Crystal	Symmetry	System	Theory	Remark	Smallest-magnitude principal value of the ¹⁷⁷Hf hyperfine tensor [MHz]	¹⁷⁷Hf principal hyperfine coupling constant (middle by magnitude) [MHz]	Hafnium-177 hyperfine interaction tensor eigenvalue farthest from zero [MHz]
baddeleyite-type HfO2	-	Hf vacancy defect, charge -1, spin 1/2, about C1 symmetry, nucleus: Hf with 7 O at 2.04 to 2.36 Å, 3.3 Å from the atom with the most spin	DFT-HSE06	the state is in doubt; the isotropic part lacks core polarization	-3.44	-3.76	-4.00
HfZrO4	Pc	native O interstitial, polar orthorhombic phase, Hf and Zr in alternate (001) planes, charge +1, spin 1/2, about C1 symmetry, nucleus: Hf with 7 O at 2.04 to 2.22 Å, 2.14 Å from the atom with the most spin	DFT-HSE06	this charge is never the stable one; the isotropic part lacks core polarization	-2.51	-4.01	-4.82